DFT results

Calculations on transfer of CH2CHCH2 from adsorbed Ru(CH2CHCH2) to the Ru(0001) surface, leaving a Ru adatom with RPBE//rev-vdW-DF2 (remark: this method puts whole depositions too far uphill) yield a reaction energy (each species adsorbed separately) of 0.54 eV. Calculations on the reaction RuCp2 → C10H9Ru* + H* (by C-H scission, with the H going to the surface's N; RuCp2 = bis(cyclopentadienyl)ruthenium) at a full inhibitor layer of butylphosphonic acid (bound by BuPO3H2 → PC4H10O3* + ½ H2; 5.6 per nm²) on bare TiN(100) slab (1.78 nm² cell) with r²SCAN+rVV10 (remark: not checked against measurements; a surface atom is drawn up, over an unknown barrier; from a constrained structure, not a true saddle; its electronic state is in doubt) yield an activation barrier (from the adsorbed state) of 14.73 eV. With HSE06-D3(BJ)//r²SCAN+rVV10, we obtain for the etch step (*N)3Si(NH2) + HF(g) + NH3(g) → (*N)3SiF + NH3(g) + NH3(g) (HF replacing NH2, with NH3 as the proton's relay) on NH2/NH-terminated β-Si3N4(10-10) (4.5 NH2/nm², 4.5 NH/nm²) (1.32 nm² cell) (remark: r2SCAN+rVV10 missed its lab check on barriers) an activation barrier (from an intermediate) of 0.90 eV, a transition-state energy (relative to the separated reactants) of -0.51 eV, a reverse barrier (from the adsorbed products) of 1.13 eV and an overall barrier (largest rise from any state to a later one, desorption included) of 0.90 eV. With r2SCAN, we obtain for an O atom (bonded to 1 In, 1 Ga and 2 Zn; 3.71 Å from the defect) at an O vacancy holding one H (charge -1; as H on metal; the missing O was bonded to 2 In and 1 Ga; nearest metals In at 1.8 Å, Ga at 2.1 Å, In at 2.4 Å, In at 3.5 Å and Ga at 3.5 Å) in InGaZnO4 (amorphous, quench rate = 270 K/ps) (remark: not checked against measurements; a learned potential made the glass; it may ionize in a larger cell; metals trap two of the electrons, and in HSE06 such forms are almost never as stable as charge +1; without the cell's charged background, about 0.2 eV higher per unit of positive charge; with the core hole its sign may differ) an initial-state O 1s binding-energy shift (relative to its element's mean in the defect-free film) of 0.22 eV and an initial-state O 1s binding-energy shift (relative to the same atom without the defect) of -0.41 eV. With r²SCAN+rVV10, we obtain for the reaction MoF6 → MoF5* + F* at a full inhibitor layer of acetic acid (bound by AcOH + OH* → C2H3O2* + H2O; 3.4 per nm²) on OH-terminated amorphous SiO2 (4.1 OH nm⁻²) (1.45 nm² cell) (remark: an unconfirmed saddle; one patch of a glass that a learned potential made; the slab has a lower form) a Bader charge of the reacting Si atom at the transition state of 3.32 e, a Bader charge of the reacting O atom at the transition state of -1.36 e, a Bader charge of the reacting Mo atom at the transition state of 3.17 e and a Bader charge of the reacting F atom at the transition state of -0.83 e. Calculations on a vacancy of S in free-standing monolayer 1T-SnS2 with dielectric-dependent range-separated hybrid r²SCAN (remark: such values missed their lab check) yield a transition level above valence band (0/-1) of 3.14 eV, a transition level below conduction band (0/-1) of 0.45 eV and a transition level relative to the vacuum level (0/-1) of -4.89 eV. With rev-vdW-DF2, we obtain for MoCl4 adsorbed on the Mo(110) surface precovered with 10.7 × 10^14 H atoms/cm² (1.12 nm² cell) (remark: it may split as it lands) a shortest bond from adsorbate Mo to surface Mo of 2.52 Å, a shortest bond from adsorbate Cl to surface Mo of 2.52 Å and a longest Mo-Cl bond length within the adsorbate of 2.58 Å. Calculations on the reaction CH3C(CH2)NC* + O* → CH3C(CH)NC* + OH* on Ni(111) with rev-vdW-DF2 (remark: not checked against measurements) yield a reaction energy (each species adsorbed separately) of 0.11 eV. With r²SCAN+rVV10, we obtain for a freestanding (210) film of orthorhombic TiO2 (brookite, space group Pbca) with a thickness of 2 cation layers (indexed on a 9.2 × 5.4 × 5.1 Å cell, bare) (remark: not checked against measurements; the k-mesh can miss a band edge) an electron affinity (from the bulk band edge, mean of both faces) of 4.57 eV. Calculations on the reaction Si-O + H2 → Si-H + H-O of one molecule with one Si-O bond in methyl-terminated OSG (SiCOH) with Me/Si ≈ 0.33 (Si30C10O55H30 cell) (at one 1.63 Å bond picked for a low product, with the attacked Si bonded to 3 O and 1 C, and the leaving O to 2 Si at an angle of 145° to the bond) with r²SCAN+rVV10 (remark: barely checked against measurements; the glass is a bond-switching model; probably about 0.2 eV too low, to judge by coupled cluster on molecules) yield a transition-state energy (relative to the free gas and the empty glass) of 2.57 eV and an activation barrier (from the molecule's lowest state beside the bond) of 2.63 eV. Calculations on an O atom (in C9H21HfO3; bonded to C and Hf) of the adsorbed product of the step O-H* + Hf(OiPr)4 → O-Hf(OiPr)3* + iPrOH on hydroxylated monoclinic HfO2(-111), with 2.3 terminal OH and 2.3 bridging OH per nm² (coverage 0.76 per nm²) with HSE06 ΔSCF on r²SCAN+rVV10 geometries (remark: its lab check passed, but had no case like this; the product may have lower forms) yield a core-level O 1s binding energy (from the vacuum level of the adsorbate-free surface, calibrated to one measured line) of 536.33 eV and a core-level O 1s binding-energy shift (relative to the substrate's own line) of 1.13 eV. Calculations on an isolated pair of neutral Ca and As atoms (lowest electronic state found, relative to the separate atoms) with scalar-relativistic r²SCAN (remark: not checked against measurements) yield an interaction energy (1.1 Å apart) of 74.11 eV, an interaction energy (1.2 Å apart) of 48.38 eV, an interaction energy (1.3 Å apart) of 31.76 eV, an interaction energy (1.4 Å apart) of 21.05 eV, an interaction energy (1.5 Å apart) of 14.05 eV and an interaction energy (1.6 Å apart) of 9.211 eV.